Simulation summary

Formula; Symmetry; Functional; Remark; Energy of mixing from Pb7Sn2 and Pb7Ga2 in the P-31m structure [meV/atom]
Pb7GaSn; P312; HSE06 hybrid DFT; doubtful: it includes the strain energy of another functional's geometry; -1.835